We ran HSE06+D3(BJ) on a two-dimensional (2D) nanosheet of AlPSe$_{3}$ (R3, rhombohedral) (1 layer) (remark: doubtful: it includes the strain energy of another functional's geometry) and found that its ΔH$_{f}$ is -0.34 eV/atom.

We ran PBEsol on Ti$_{6}$W$_{3}$CoNi$_{2}$ (Cmmm, orthorhombic) and found that its ΔH$_{f}$ is -0.21 eV/atom.